{"compound": "low quartz (SiO2)", "system": "Re at the Si position, sublattice concentration 1/9", "experimental value": "undoped SiO2 (α-quartz, P3121): band gap 8.9 eV", "method": "DFT-PBEsol", "remark": "doubtful", "calculated maximum bandgap in the neighbourhood of the Fermi energy [eV]": 2.395}
{"compound": "B2 Ru1 Ti2", "space_group": "P4/mbm", "system": "(100) facet, 8.7 Å thick", "method": "DFT-HSE06", "E_vac − EF [eV]": 3.8}
{"compound": "SrIr2Si2", "space_group": "I4/mmm", "system": "(100) surface, 16.4 Å film", "method": "r2SCAN+SOC", "density of electronic states g(E) within roughly 0.2 eV on either side of the Fermi level [states/eV per atom]": 0.439}
{"compound": "Al1 Si2 Sr1", "space_group": "P-3m1", "system": "neutral H interstitial defect, 32-atom supercell, elemental reference states", "method": "DFT (LDA)", "remark": "doubtful: it includes the strain energy of another functional's geometry", "defect formation energy [eV]": -0.1}
{"compound": "Cd1 Cl3 Fr1", "space_group": "P63/mmc", "system": "Se at the Cl position, sublattice concentration 1/18", "method": "EV93", "total magnetization of the cell [μB]": 1, "largest local spin magnetic moment μ_spin [μB]": 0.547}
{"compound": "NaCl-type GaN", "system": "Sc at the Ga position, sublattice concentration 1/16", "experimental value": "undoped GaN (2H, P63mc): band gap 3.39 eV (300 K)", "method": "GW (G₀W₀@r2SCAN)", "calculated maximum bandgap in the neighbourhood of the Fermi energy [eV]": 1.605, "calculated E_LUMO − E_HOMO [eV]": 1.605}
{"compound": "CaSO4", "space_group": "I41/a", "system": "Sr substituting for Ca, 1 in 8", "method": "DFT-r2SCAN", "substitution energy [eV]": -0.1}
{"compound": "Pd2 Sb1 Zr1", "space_group": "P63/mmc", "system": "As at the Sb position, sublattice concentration 1/8", "method": "mBEEF", "density of electronic states g(E) within roughly 0.4 eV on either side of the Fermi level [states/eV per atom]": 0.528}
{"compound": "In1 Ni3 Sn2", "space_group": "P6/mmm", "system": "neutral vacant Sn site, 36-atom supercell, elemental reference states", "method": "DFT-r2SCAN", "defect formation energy [eV]": 2.1}
{"compound": "As1 Pd4", "space_group": "P-421c", "method": "DFT-PBEsol", "formation enthalpy [eV atom⁻¹]": -0.3}
{"compound": "Al2 In1 Ir3", "space_group": "P4/mmm", "system": "neutral Ir on the Al site, 24-atom supercell", "method": "HISS", "density of electronic states g(E) within roughly 0.4 eV on either side of the Fermi level [states/eV per atom]": 0.239}
{"compound": "Al2 As1 B2 N3", "space_group": "Cm", "method": "DFT-PBEsol", "formation enthalpy [eV atom⁻¹]": -0.6}
{"compound": "Ba2 Cu2 O3", "space_group": "C2/m", "method": "SG4", "GH [GPa]": 17.52, "VRH Young's modulus [GPa]": 46.94, "ν_VRH": 0.339, "aggregate compressional wave velocity VP [km/s]": 3.723, "vt (polycrystal) [km/s]": 1.836}
{"compound": "Cd3 Hg3 Se2 Te4", "space_group": "P1", "system": "neutral H interstitial defect, 24-atom supercell, elemental reference states", "method": "DFT-r2SCAN", "defect formation energy [eV]": 1.2}
{"compound": "NbIr", "space_group": "Pmma", "system": "(001) surface, 14.5 Å film", "method": "HISS", "density of electronic states g(E) within roughly 0.4 eV on either side of the Fermi level [states/eV per atom]": 0.698}
{"compound": "Ni2 Sc1 Zr2", "space_group": "P4/mbm", "method": "MS0", "remark": "doubtful: it includes the strain energy of another functional's geometry", "formation enthalpy [eV atom⁻¹]": -0.4}
{"compound": "Co2 Sc1", "space_group": "P63/mmc", "system": "(10-10) facet, 12.4 Å thick", "method": "DFT-HSE06", "E_vac − EF [eV]": 3.5}
{"compound": "Zr4RhGe", "space_group": "I422", "system": "(100) surface, 9.8 Å film", "method": "DFT-HSE06", "E_vac − EF [eV]": 3.1}
{"compound": "ordered SrMo0.5W0.5O4", "space_group": "I-4m2", "method": "DFT-PBEsol", "remark": "doubtful", "hole effective mass (harmonic mean over directions) [m_0]": 7.976}
{"compound": "BiAsSe3", "space_group": "R3m", "method": "vdW-DF-C09", "compression modulus [GPa]": 43}
{"compound": "Cu2 O4 Y1", "space_group": "I41/a", "system": "Lu at the Y position, sublattice concentration 1/4", "method": "optB88-vdW+U", "density of electronic states g(E) within roughly 0.4 eV on either side of the Fermi level [states/eV per atom]": 0.222, "spin polarisation near the Fermi level [%]": 99.76, "total magnetization of the cell [μB]": 4, "largest local spin magnetic moment μ_spin [μB]": 0.409}
{"compound": "Nb3 Ti3 Zr1", "space_group": "P21/m", "system": "(110) facet, 7.7 Å thick", "method": "MACE-MPA-0 (machine-learned potential)", "surface energy σ [J/m²]": 1.8}
{"compound": "Ge1 Si1 Ti1", "space_group": "Fdd2", "system": "(010) facet, 6.5 Å thick", "method": "DFT-PBEsol", "surface energy σ [J/m²]": 2.0}
{"compound": "Cs2LiYI6", "space_group": "Fm-3m", "system": "neutral Cs vacancy, 40-atom cell", "method": "r2SCAN+rVV10", "largest local spin magnetic moment μ_spin [μB]": 0.036}